## clean (01$\bar{1}$2) surface of Cr$_2$O$_3$, reaction Cr* + Hhfac(g) → Cr(hfac)* + H* (on O) at a top Cr atom (originally bonded to 5 O), 1.32 nm² cell
HSE06-D3(BJ)//r2SCAN+rVV10 results
remark: not checked against measurements
reaction energy for uptake of the ligand: -2.91 eV

## amorphous Al$_2$O$_3$ with 7.2×10¹⁴ F atoms/cm², reaction Al(OCH3)2* + F* + CH3OH(g) → Al(OCH3)3* + HF(g) at a top Al atom (originally bonded to 2 O and 2 F), 1.11 nm² cell
ωB97M-V//r2SCAN+rVV10 results
remark: not checked against measurements; a state may be metastable; one patch of a glass that a learned potential made; the surface is metastable, as it has a lower form
reaction energy for uptake of the ligand: 0.80 eV